Calculated properties

When a Si dangling bond (backed by two N and one O) with added S near the interface of SiO2 on Si3N4 (d_int = 0.7 Å (in a-Si₃N₄, from interface #2)) is calculated with TASK (remark: one site in one model; one charge is only metastable; a lower structure may be missing; the passivant also bonds to other atoms; a nearby site is lower; a lower state of another sort isn't counted; the same calculation in HSE06 missed its lab check), the thermodynamic transition level ε(+1/0) relative to the valence band maximum of amorphous Si₃N₄ is -1.02 eV.